DFT results

zircon (ZrSiO$_4$), silicon-site vacancy by HSE06 (remark: v_Si(0) can rearrange into a lower defect; the host may rearrange around v_Si(0); the host may rearrange around v_Si(-1); v_Si can rearrange into a lower defect) => transition level above valence band (0/-1) 2.27 eV, transition level below conduction band (0/-1) 4.18 eV
TbSF (space group No. 129), terbium interstitial by HSE06 (remark: further charges may be stable; 4f levels left out) => transition level above valence band (+3/+2) 1.96 eV, transition level below conduction band (+3/+2) 0.21 eV, transition level above valence band (+2/+1) 2.08 eV, transition level below conduction band (+2/+1) 0.09 eV, transition level above valence band (+1/0) 2.15 eV, transition level below conduction band (+1/0) 0.02 eV
Zn$_2$OS (space group No. 122), substitutional lithium on the zinc site by r2SCAN with HSE06 band edges (remark: further charges may be stable) => transition level above valence band (0/-1) 0.62 eV, transition level below conduction band (0/-1) 1.94 eV
antifluorite dimagnesium carbide, substitutional boron on the carbon site by r2SCAN with HSE06 band edges => transition level above valence band (+2/+1) 0.04 eV, transition level below conduction band (+2/+1) 1.36 eV, transition level above valence band (+1/0) 0.37 eV, transition level below conduction band (+1/0) 1.03 eV, transition level above valence band (0/-1) 0.75 eV, transition level below conduction band (0/-1) 0.65 eV
BaSrAg$_2$Te$_2$F$_2$ (space group No. 99), substitutional nickel on the silver site by HSE06 => transition level above valence band (+1/0) 0.41 eV, transition level below conduction band (+1/0) 1.88 eV, transition level above valence band (0/-1) 2.21 eV, transition level below conduction band (0/-1) 0.07 eV
monoclinic As2Se3 (space group P21/c), Mg on As's site, site 4e at 0.37 0.2 0.76 by HSE06 => transition level above valence band (+3/+2) 0.06 eV, transition level below conduction band (+3/+2) 2.02 eV, transition level above valence band (+2/+1) 0.11 eV, transition level below conduction band (+2/+1) 1.96 eV, transition level above valence band (+1/-1) 0.70 eV, transition level below conduction band (+1/-1) 1.38 eV
laurite (ruthenium disulfide), substitutional fluorine on the sulfur site by DD-RSH-CAM => transition level above valence band (+1/0) 0.96 eV, transition level below conduction band (+1/0) 0.69 eV
ZnInGaO4 (space group R3m), P on O's site, site 3a at 0 0 0.1 by HSE06 (remark: further charges may be stable) => transition level above valence band (+3/+1) 1.96 eV, transition level below conduction band (+3/+1) 1.07 eV, transition level above valence band (+1/-1) 2.99 eV, transition level below conduction band (+1/-1) 0.04 eV